1. asymmetric 26.5° grain boundary (7 -12 4)/(-13 -6 2) (Σ19) in CsCl-type RuAl: PBEsol + Landauer transport (remark: the same calculation in r2SCAN missed its lab check on pure metals' clean boundaries; a form of nearly equal energy has another resistance) specific resistance 1.23 fΩ m², mean electron reflection probability (incident from the (7 -12 4) grain) 62.8 %, mean electron reflection probability (incident from the (-13 -6 2) grain) 62.1 %, Landauer conductance per area 0.5070 ×10¹⁵ S/m²